CaPd4Sn2 (space group P42/mnm), (201) surface
functional: r²SCAN
electron work function: 4.01 eV

Ti3RhN(1 3 0) surface (space group Cmcm, orthorhombic)
functional: r²SCAN
electron work function: 4.16 eV

La4Ge7(0 1 1) surface (space group C2221, orthorhombic)
functional: r²SCAN
electron work function: 3.36 eV

CaCu2Sn2(2 0 -1) surface (space group C2/m, monoclinic)
functional: r²SCAN
electron work function: 3.54 eV

YZrRu2(1 1 2) surface (space group P4/mmm, tetragonal)
functional: r²SCAN
electron work function: 3.45 eV

Cu8AlSi2(0001) surface (space group P-3m1, trigonal)
functional: r²SCAN
electron work function: 4.19 eV

La3N2(10-11) surface (space group P-3m1, trigonal)
functional: r2SCAN+rVV10
electron work function: 2.71 eV

Ge3SbTe6 (space group P21/m), (10-2) surface
functional: r2SCAN+rVV10
electron work function: 4.63 eV

MgSi(0 1 3) surface (space group P21/m, monoclinic)
functional: r²SCAN
electron work function: 4.25 eV

Li2CaAg(1 1 2) surface (space group Pnna, orthorhombic)
functional: r²SCAN
electron work function: 3.01 eV

Fe5Ga (space group Cmmm), (131) surface
functional: r²SCAN
electron work function: 4.74 eV

Ti2GaO(10-10) surface (space group P63/mmc, hexagonal)
functional: GGA-PBEsol
electron work function: 3.54 eV